Computed values

Formula & Symmetry & System & Method & Remark & Result \\
\hline
Sn4SeS3 & Pm & electrons & r2SCAN+SOC & The undoped crystal's own electrons and holes change the coefficient by 10 μV/K or more up to 10¹⁸ per cm³ at 900 K, and the second set's often at heavier doping and lower temperature too. Those values hang on the gap, and on giving electrons and holes the same relaxation time. r2SCAN usually makes a gap too narrow. HSE06 gives these bands a gap of 0.99 eV & peak relaxation-time-normalized power factor at 300 K with S at least 100 μV K⁻¹ in absolute value 4.7 ×10¹⁰ W/(m K² s); peak relaxation-time-normalized power factor at 600 K with S at least 100 μV K⁻¹ in absolute value 44 ×10¹⁰ W/(m K² s) \\
hexagonal LuGaO$_3$ & P6$_3$cm & free carriers (electrons) & r2SCAN+SOC & - & Seebeck coefficient at 300 K and a carrier concentration of 1e+18 cm⁻³ -364 μV/K; Seebeck coefficient at 300 K and a carrier concentration of 1e+19 cm⁻³ -176 μV/K; Seebeck coefficient at 300 K and a carrier concentration of 1e+20 cm⁻³ -54 μV/K \\
orthorhombic Al$_2$CO & Pna2$_1$ & - & r2SCAN meta-GGA & signs depend on the cell's orientation & r$_{33}$ 2.18 pm/V; r$_{42}$ -0.90 pm/V; r$_{23}$ -0.67 pm/V; r$_{13}$ -0.52 pm/V; r$_{51}$ -0.49 pm/V \\
TeSe3O & P1 & - & r2SCAN and r2SCAN+rVV10 & - & n for E ∥ (θ = 77° from z, φ = 15° from x) 2.595; n for E ∥ (θ = 87° from z, φ = −76° from x) 2.990; n for E ∥ (θ = 13° from z, φ = −179° from x) 3.234 \\